First-principles data

According to DFT-LDA, the ramsdellite MnO₂(100) surface (9.0 Å film) (remark: not the ground state) has a surface formation energy of 1.34 J m⁻².
According to DFT (PBE), the (110) face of Ti-Ni-Cu compound TiNiCu in I4mm (4.3 Å film) (remark: doubtful: it includes the strain energy of another functional's geometry) has a surface formation energy of 1.93 J m⁻².
Measurements on In (I4/mmm) find a mean surface energy of 0.674 J/m² (high temperature, near melting point). At the DFT-LDA level, the In(100) surface in I4/mmm (16.8 Å film) (remark: doubtful: it includes the strain energy of another functional's geometry) shows a surface formation energy of 0.51 J m⁻².
According to DFT (PBEsol), the (010) face of yttrium hafnium oxide (Y₂Hf₂O₇) in C2/m (4.7 Å film) has a surface formation energy of 1.34 J m⁻².
According to DFT (PBEsol), the L12 Fe₃Ni(111) surface in Pm3̄m (8.0 Å film) has a surface formation energy of 2.57 J m⁻².
At the DFT (PBE) level, the (11-20) surface of Al2NP in R3m (3.4 Å film) shows a surface formation energy of 0.39 J m⁻².
According to DFT (PBE), the (001) face of tantalum niobium carbide (Ta₂NbC₃) in I4/mmm (13.5 Å film) has a surface formation energy of 1.43 J m⁻².
At the PET-OMAD-S (machine-learned potential) level, the Pb₄SnS₃Te₂(010) surface in I4mm (12.5 Å film) shows a surface formation energy of 0.15 J m⁻².
According to DFT (PBE), the (001) face of Pt-Cu-Al compound PtCu₂Al₂ in C2/m (8.9 Å film) has a surface formation energy of 1.44 J m⁻².
At the DFT (PBEsol) level, the (010) surface of VTaO4 in Cmmm (13.3 Å film) shows a surface formation energy of 0.60 J m⁻².
According to DFT (PBE), the (110) face of cesium silver gallium fluoride (Cs₂AgGaF₆) in Fm3̄m (9.5 Å film) has a surface formation energy of 0.28 J m⁻².
Experimentally, TiO2 (rutile, P42/mnm) has a mean surface energy of 2.2 J/m² (anhydrous surface). According to DFT-LDA, the baddeleyite-type TiO₂(001) surface in P2₁/c (10.0 Å film) (remark: doubtful: it includes the strain energy of another functional's geometry) has a surface formation energy of 1.50 J m⁻².
According to DFT (PBE), the (11-20) surface of L11 PtCu in R-3m (9.5 Å film) (remark: doubtful: it includes the strain energy of another functional's geometry) has a surface formation energy of 1.82 J m⁻².
At the r²SCAN+rVV10 level, the (010) face of scandium sulfide (Sc₂S₃) in C2/m (5.5 Å film) (remark: doubtful: it includes the strain energy of another functional's geometry) shows a surface formation energy of 0.81 J m⁻².
According to RPBE, the (001) face of vanadium chromium oxide (VCr₂O₆) in P4₂/mnm (4.3 Å film) (remark: doubtful: it includes the strain energy of another functional's geometry) has a surface formation energy of 1.57 J m⁻².
At the DFT-LDA level, the rocksalt YSb(001) surface (18.6 Å film) (remark: doubtful: it includes the strain energy of another functional's geometry) shows a surface formation energy of 0.72 J m⁻².
At the DFT (PBEsol) level, the (110) face of V-Mn-Fe compound V₂MnFe in P4/mmm (8.0 Å film) (remark: doubtful) shows a surface formation energy of 3.01 J m⁻².
At the PET-OMAD-S (machine-learned potential) level, the (001) surface of CsAlBr4 in Pnma (5.1 Å film) shows a surface formation energy of 0.04 J m⁻².
According to DFT (PBEsol), the (110) face of Pt-Ni compound PtNi₂ in I4/mmm (5.6 Å film) has a surface formation energy of 2.45 J m⁻².
According to PET-MAD-S 1.6 (machine-learned potential), the Zn₃STe₂(010) surface in Cm (18.9 Å film) has a surface formation energy of 0.33 J m⁻².
According to WC, the B2 GaCo(110) surface in Pm3̄m (16.3 Å film) (remark: doubtful: it includes the strain energy of another functional's geometry) has a surface formation energy of 1.85 J m⁻².
At the r²SCAN+rVV10 level, the In₃P₂Sb(100) surface in Imm2 (8.7 Å film) (remark: doubtful: it includes the strain energy of another functional's geometry) shows a surface formation energy of 0.66 J m⁻².
At the vdW-DF-cx level, the L10 IrV(110) surface in P4/mmm (9.6 Å film) (remark: doubtful: it includes the strain energy of another functional's geometry) shows a surface formation energy of 3.68 J m⁻².
According to DFT (PBEsol), the α-As₂Te₃(100) surface (7.0 Å film) (remark: doubtful: it includes the strain energy of another functional's geometry) has a surface formation energy of 0.10 J m⁻².
At the MACE-MPA-0 (machine-learned potential) level, the (001) surface of GeSiO4 in P21 (7.0 Å film) shows a surface formation energy of 1.41 J m⁻².
At the DFT (PBEsol) level, the MnP-type NiGe(100) surface (10.8 Å film) (remark: doubtful: it includes the strain energy of another functional's geometry) shows a surface formation energy of 2.04 J m⁻².
At the DFT (PBEsol) level, the (100) surface of FeSbAs in Pmn21 (4.6 Å film) (remark: doubtful: it includes the strain energy of another functional's geometry) shows a surface formation energy of 1.27 J m⁻².
In the lab, Pd (fcc, Fm-3m) shows a mean surface energy of 2.1 J/m². According to DFT (PBEsol), the (111) surface of Pd in Fm-3m (17.9 Å film) has a surface formation energy of 1.78 J m⁻².
In the lab, MgO (Fm-3m) shows a mean surface energy of 1 J/m² (298 K, in vacuum). According to MACE-MPA-0 (machine-learned potential), the h-BN-type MgO(101̄0) surface (18.3 Å film) has a surface formation energy of 1.02 J m⁻².
According to DFT (PBEsol), the ordered TaAs₀.₅P₀.₅(010) surface in Imm2 (5.1 Å film) (remark: doubtful: it includes the strain energy of another functional's geometry) has a surface formation energy of 2.85 J m⁻².
According to MACE-MPA-0 (machine-learned potential), the (110) face of Ni-Cu compound NiCu₂ in C2/m (4.9 Å film) has a surface formation energy of 1.72 J m⁻².
At the PET-OMat-S (machine-learned potential) level, the (112̄0) face of Ni-Cu compound NiCu in P6̄m2 (6.2 Å film) shows a surface formation energy of 2.09 J m⁻².